First-principles data

At the r2SCAN+rVV10 level, the band of the C-C stretch of CH3 bonded to C (mixed with the C-C stretch of CH2 bonded to C and Si; one mode per cell) at the reacting site after the step O-H* + Si(nPr)Cl3 → O-Si(nPr)Cl2* + HCl on hydroxylated α-Al2O3(0001), with 15.3 bridging OH per nm² (1.4 nm² cell) (remark: such values missed their lab check in r2SCAN+rVV10; the product may have lower forms) shows a harmonic wavenumber of 1049 cm^-1 and a harmonic freq. (deuterated, H → D) of 863 cm^-1.
At the DFT-HSE06 level, Ti on Hf's site next to interstitial H in HfZrO4 [Pc] (polar orthorhombic phase, Hf and Zr in alternate (001) planes, charge -2, spin 1/2, about C1 symmetry, nucleus: O with 1 Ti at 2.05 Å, 2 Zr at 2.06 to 2.09 Å and 1 H at 2.32 Å, 2.05 Å from the atom with the most spin) shows an a<sub>iso</sub>(¹⁷O) of 3.45 MHz, a ¹⁷O anisotropic HFCC A<sub>aniso</sub> (A∥ = A<sub>iso</sub> + 2A_aniso) of -0.93 MHz, an electric quadrupole interaction constant eQV_zz/h of O-17 of 1.35 MHz, an EFG asymmetry parameter η of 0.55, a Voronoi atomic spin population ρ of -0.003 electrons and a N<sub>s</sub>↑ − N<sub>s</sub>↓ in the atom's PAW sphere of -0.001 electrons.
According to LAK on r2SCAN geometries, an O atom (bonded to 3 In; 3.08 Å from the defect) at an O vacancy holding two H (charge +2; as one H on metal and a hydroxyl; the missing O was bonded to 2 In and 2 Zn; nearest metals In at 1.9 Å, Zn at 2.1 Å, Zn at 2.2 Å, In at 2.6 Å and Zn at 3.7 Å) in a-In–Ga–Zn–O with cation ratio In:Ga:Zn = 5:1:3 (remark: such values missed their lab check; a learned potential made the glass) has a ¹⁷O quadrupolar coupling constant C_Q of 4.76 MHz.
At the LAK on r2SCAN geometries level, α-Ga<sub>2</sub>O<sub>3</sub>:Ce (R-3c) with 1.56% of Ga replaced by Ce (6.5 × 10^20 cm^-3) (neutral dopants in a periodic supercell, undoped r2SCAN lattice parameters, without SOC) (remark: not checked against measurements; dopant states pin the Fermi level, so the carrier count is an estimate) shows an rms electron–defect scattering matrix element of the dopant multiplied by supercell volume Ω, for q = 0.59 Å⁻¹ at 1.04 eV from the conduction band edge of 36 eV Å³.